First-principles data

MACE-MPA-0 (machine-learned potential) run on HfNiSi4 (R-3m, #166) finished: heat of formation = -0.34 eV/atom
MACE-MPA-0 (machine-learned potential) run on Na2MgPb (P63/mmc) finished: heat of formation = -0.14 eV/atom